Calculations on Sc2TaVAl2As2 [Pm] (1 + 1 superlattice) with DFT (PBEsol) yield an average distance from V to its 7 nearest neighbors of 2.698 angstrom and an average distance from Ta to its 7 nearest neighbors of 2.761 angstrom.